DFT results

When the reaction Rh(MeCp)(chd)* + O* → Rh(cyclo[CH2CHCHCHCHCH])(MeCp)* + OH* on Rh(211) precovered with 7.9 O per nm² (1.78 nm² cell, chd: 1,3-cyclohexadiene) is calculated with optB88-vdW//rev-vdW-DF2 (remark: the same calculation in rev-vdW-DF2 missed its lab check on clean surfaces' barriers; the layer rearranges into a higher form than its reference, and a lower one may exist; an adsorbate's ring lies on the surface, and has nearly left its metal), the barrier height from the separately adsorbed reactants is 0.91 eV.